Calculated properties

tetragonal MnPd5Bi in P4/mmm / r2SCAN meta-GGA / shear modulus 46.6 GPa / Young's modulus 125 GPa / Poisson ratio 0.35 / density 10.9 g/cm³ / hydrostatic bulk modulus 135 GPa / universal anisotropy index 0.86
tetragonal Y5Au4In in P4/mmm / r2SCAN meta-GGA / shear modulus 32.8 GPa / Young's modulus 87.1 GPa / Poisson ratio 0.33 / density 9.41 g/cm³ / hydrostatic bulk modulus 85.3 GPa / universal anisotropy index 0.16
Ag3F5 in C2/m / r2SCAN meta-GGA / shear modulus 12.4 GPa / Young's modulus 34.9 GPa / Poisson ratio 0.41 / density 5.83 g/cm³ / hydrostatic bulk modulus 61.0 GPa / universal anisotropy index 1.6
hexagonal CuSc4N3 in P63/mmc / r2SCAN meta-GGA / shear modulus 91.3 GPa / Young's modulus 227 GPa / Poisson ratio 0.24 / density 4.52 g/cm³ / hydrostatic bulk modulus 147 GPa / universal anisotropy index 0.26
monoclinic C2H14B2N2 in P21/c / r2SCAN+rVV10 / shear modulus 5.0 GPa / Young's modulus 12.9 GPa / Poisson ratio 0.29 / density 0.93 g/cm³ / hydrostatic bulk modulus 9.8 GPa / universal anisotropy index 1.1
K2P2O5F2 in C2/c / r2SCAN meta-GGA / shear modulus 10.2 GPa / Young's modulus 26.1 GPa / Poisson ratio 0.28 / density 2.49 g/cm³ / hydrostatic bulk modulus 17.6 GPa / universal anisotropy index 2.4
hexagonal Sr3FeN3 in P63/m / r2SCAN meta-GGA / shear modulus 36.2 GPa / Young's modulus 90.6 GPa / Poisson ratio 0.25 / density 4.52 g/cm³ / hydrostatic bulk modulus 58.9 GPa / universal anisotropy index 0.12
hexagonal TaPtZn in P-62m / r2SCAN meta-GGA / shear modulus 95.4 GPa / Young's modulus 250 GPa / Poisson ratio 0.31 / density 15.9 g/cm³ / hydrostatic bulk modulus 217 GPa / universal anisotropy index 0.07
Y2RuZn6 in P-3m1 / r2SCAN meta-GGA / shear modulus 22.8 GPa / Young's modulus 63.5 GPa / Poisson ratio 0.39 / density 7.12 g/cm³ / hydrostatic bulk modulus 95.2 GPa / universal anisotropy index 18
tetragonal Co3Pt in I4/mmm / r2SCAN meta-GGA / shear modulus 84.8 GPa / Young's modulus 224 GPa / Poisson ratio 0.32 / density 12.7 g/cm³ / hydrostatic bulk modulus 209 GPa / universal anisotropy index 2.1
cubic Co8RuS8 in Fm-3m / r2SCAN meta-GGA / shear modulus 80.9 GPa / Young's modulus 200 GPa / Poisson ratio 0.23 / density 5.80 g/cm³ / hydrostatic bulk modulus 125 GPa / universal anisotropy index 0.18
monoclinic Y4Mg3Rh2 in P2/m / r2SCAN meta-GGA / shear modulus 24.5 GPa / Young's modulus 63.3 GPa / Poisson ratio 0.29 / density 4.70 g/cm³ / hydrostatic bulk modulus 50.6 GPa / universal anisotropy index 0.43
BaMgSbH in P3m1 / r2SCAN+rVV10 / shear modulus 26.8 GPa / Young's modulus 64.8 GPa / Poisson ratio 0.21 / density 4.66 g/cm³ / hydrostatic bulk modulus 34.1 GPa / universal anisotropy index 1.0
hexagonal Sc4AuGeC2 in P-6m2 / r2SCAN meta-GGA / shear modulus 56.8 GPa / Young's modulus 145 GPa / Poisson ratio 0.28 / density 5.89 g/cm³ / hydrostatic bulk modulus 110 GPa / universal anisotropy index 0.08
monoclinic Nb2IrSi2 in C2/m / r2SCAN meta-GGA / shear modulus 105 GPa / Young's modulus 272 GPa / Poisson ratio 0.30 / density 9.45 g/cm³ / hydrostatic bulk modulus 225 GPa / universal anisotropy index 0.39
tetragonal Mo4FeB3 in I4/mcm / r2SCAN meta-GGA / shear modulus 162 GPa / Young's modulus 411 GPa / Poisson ratio 0.27 / density 8.80 g/cm³ / hydrostatic bulk modulus 297 GPa / universal anisotropy index 0.29